DFT results

HSE06 run on elemental silicon, substitutional zinc, neutral defect with 2 unpaired electrons (remark: rough, as its electronic state depends on the k-points) finished: Zn self-force constant along the softest principal axis = 4.8 eV/Å², on-site IFC of Zn (intermediate axis) = 4.8 eV/Å², largest eigenvalue of the on-site force-constant matrix of Zn = 9.7 eV/Å²